Task: estimate the HSE06 ΔSCF on r2SCAN geometries result for B on Si's site next to interstitial Na in diamond cubic Si in Fd-3m (charge 0, atom: Si with 1 B at 2.18 Å, 3 Si at 2.36 to 2.49 Å and 1 Na at 2.67 Å, 2.2 Å from the defect) (remark: such values missed their lab check; one k-point can split like atoms by about 0.3 eV; the frozen core may make Si's shifts 10 to 20% too large).
Answer: Si 2p binding energy shift with respect to the pristine bulk 0.08 eV

Task: estimate the harmonic transition-state theory on rev-vdW-DF2 result for the reaction Co(iPr-amd)2* → Co(CH3CH(CH2)NC(CH3)NCH(CH3)CH3)(iPr-amd)* + H* on Al/Co-terminated CoAl(110) (iPr-amd: N,N'-diisopropylacetamidinate) (remark: this method missed its lab check on barriers; the program warned about an electronic state).
Answer: log10 of the rate constant of the forward reaction in s⁻¹ at 200 °C 5.8, log10 of the rate constant of the forward reaction in s⁻¹ at 300 °C 6.5 and log10 of the rate constant of the forward reaction in s⁻¹ at 400 °C 7.0